Simulation summary

DFT-HSE06 run on CdZn4S3Te2 (R3m) finished: calculated min. direct gap = 1.285 eV
HISS+SOC run on NaLuRuH6 (F-43m), +2.25% shear strain between [110] and [001] finished: calculated min. direct gap = 4.735 eV
DFT (LDA) run on RbIn2TlSe4 (P-6m2) finished: calculated min. direct gap = 0.791 eV
DD-r²SCANH run on TiO2 (I4/m), on the lattice of GeO2 finished: calculated min. direct gap = 5.133 eV [experiment: unstrained TiO2 (anatase, I41/amd): smallest direct gap 3.5 eV]
DFT-HSE06 run on CdCN2 (I-42d), +1.5% biaxial strain in the (100) plane finished: calculated min. direct gap = 4.071 eV, energy difference ΔE with respect to the unstrained lattice = 1.637 meV/atom, average in-plane normal stress (+ tensile, − compressive) = 1.041 GPa
DFT-PBEsol run on thallium bismuth ditelluride (R3m) finished: calculated min. direct gap = 0.352 eV
DFT-HSE06 run on MgCd3Te4 (P3m1) finished: calculated min. direct gap = 1.829 eV
DFT-HSE06 run on Al5AsSb4 (R3m), +3% strain applied along the [1-100] axis finished: calculated min. direct gap = 0.901 eV, energy difference ΔE with respect to the unstrained lattice = 6.940 meV/atom, uniaxial tensile stress (negative in compression) = 2.653 GPa